RhFe2Zr3 (P4/mmm, #123) by PBEsol -> compression modulus 167 GPa
TiF3 (Pm-3m) by PBEsol+DMFT -> maximum dynamically screened moment of a d shell in the paramagnetic state 0.972 μB, maximum short-time (τ = 0) d-shell moment 1.209 μB
Ga3In2PSb4(11-20) (R3m, #160), 6.5-Å-thick slab by r²SCAN -> average nearest-neighbour interatomic distance 2.616 Å, z_max − z_min of the slab's atomic positions 5.281 Å, smallest interatomic separation 2.321 Å
InAg2, thin film exposing the (101) face, roughly 8 Å in thickness, a {610} face of the cubic parent, outermost indium substituted with tin by HSE06 (remark: doubtful) -> density of states N(E) averaged over approximately E_F ± 0.2 eV 0.301 states/eV per atom
MnTiSb (P4/nmm, #129) by PET-OMat-S (machine-learned potential) (remark: without LO-TO splitting) -> maximum zone-center phonon frequency (no LO-TO splitting) 291 1/cm
Mg5AgIn4 (P4/mmm), (110) surface, 4.6 Å film by r²SCAN+SOC -> surface energy per unit area 0.66 J/m2
ZrTi2GeO8 (Cmm2), (100) surface, 9.7 Å film by r²SCAN+rVV10 -> surface energy per unit area 1.20 J/m2
Ni3Ta, thin film exposing the (0001) face, thickness ~13 Å, Co replacing the outermost Ni atoms by PBEsol -> density of states N(E) averaged over approximately E_F ± 0.2 eV 0.838 states/eV per atom, spin polarization around the Fermi energy -35.88 %, largest local magnetic moment (spin contribution) 0.304 μB